Computed values

1. amorphous InGaZnO4 generated with a cooling rate of 270 K/ps, O atom (bonded to 1 In and 3 Zn; 3.00 Å from the defect) at an O vacancy holding two H (charge 0; as two H on metals; the missing O was bonded to 1 In, 1 Ga and 2 Zn; nearest metals Ga at 1.8 Å, Zn at 2.0 Å, In at 2.2 Å, Zn at 2.3 Å and In at 3.6 Å): LAK on r2SCAN geometries (remark: such values missed their lab check; a learned potential made the glass) quadrupole coupling C_Q of ¹⁷O 2.63 MHz